vdW-DF3-opt1 run on AlGa4YAs6 in P3m1 finished: hole effective mass m_h* harmonically averaged over directions = 0.194 mₑ
BEEF-vdW run on Pt5LaP in P4/mmm finished: near-Fermi-level density of states (DOS, window half-width ≈ 0.2 eV) = 0.398 states/eV per atom